Calculated properties

In6AlGaTe7S [Cm] | GGA-PBE (remark: doubtful) | mixing enthalpy with respect to Amm2 In6Ga2Te7S and Amm2 In6Al2Te7S 0.383 meV atom⁻¹
FeSb [#194], (10-10) surface, 3.4 Å film | GGA-PBEsol | vacuum work function 4.62 eV